DFT results

When the (110) surface of BeTe (F-43m) (5.9 Å film) is calculated with PET-OMAD-S (machine-learned potential), the γ_surf is 0.53 J m-2.
When the rocksalt tin arsenide (110) surface (slab thickness = 8.1 Å) is calculated with PBEsol, the γ_surf is 0.58 J m-2.
When the (11-20) surface of SrLa (P-6m2) (3.9 Å film) is calculated with PBEsol, the γ_surf is 0.67 J m-2.
We ran PET-OMat-S (machine-learned potential) on the Al₂NP (112̄0) surface (R3m) (slab thickness = 3.4 Å) and found that its γ_surf is 0.40 J m-2.
We ran PBE on the TiHf₂CN₂ (001) surface (I4/mmm) (slab thickness = 6.9 Å) and found that its γ_surf is 1.01 J m-2.
When the cubic cadmium selenide (110) surface (F4̄3m) (slab thickness = 4.3 Å) is calculated with r²SCAN, the γ_surf is 0.31 J m-2.
We ran PBE on the (001) surface of TaAsP (P2/m) (4.0 Å film) and found that its γ_surf is 1.91 J m-2.
We ran PBEsol on the MnLiAs (100) surface (P4/nmm) (slab thickness = 3.8 Å) (remark: not the ground state) and found that its γ_surf is 0.90 J m-2.
We ran PET-OMat-S (machine-learned potential) on the TaHfSi₄ (100) surface (Pmma) (slab thickness = 7.2 Å) and found that its γ_surf is 1.46 J m-2.
We ran r²SCAN on the ordered AlP₀.₅Sb₀.₅ (112̄0) surface (R3m) (slab thickness = 8.2 Å) (remark: doubtful: it includes the strain energy of another functional's geometry) and found that its γ_surf is 0.65 J m-2.
When the YSeH (112̄0) surface (P6̄m2) (slab thickness = 3.8 Å) is calculated with PET-MAD-S 1.6 (machine-learned potential), the γ_surf is 0.77 J m-2.
We ran PBEsol on the (11-20) surface of V2CSi (R-3m) (8.6 Å film) and found that its γ_surf is 2.62 J m-2.